Simulation summary

We ran TASK on oxygen vacancy with incorporated hydrogen near the interface between amorphous La2O3 and the amorphous SiO2 beneath it (at a depth of 0.5 Å in amorphous La2O3 from interface 1) (remark: one site in one model; a metastable level in HSE06; the passivant doesn't stay bonded at the defect; a nearby site is lower; a lower state of another sort isn't counted; includes a wider rearrangement of the stack; an unsure charge correction; the same calculation in HSE06 missed its lab check) and found that its E(+3/+2) − EV, with EV of amorphous La2O3 is 1.11 eV.
We ran TASK on an O vacancy near the interface of amorphous La2O3 on amorphous HfO2 (4.5 Å into the amorphous La2O3 from interface 2, at a site bonded to 4 La) (remark: one site in one model; not converged with the cell's size; a lower structure may be missing; the same calculation in HSE06 missed its lab check) and found that its E(+2/+1) − EV, with EV of amorphous La2O3 is 2.73 eV.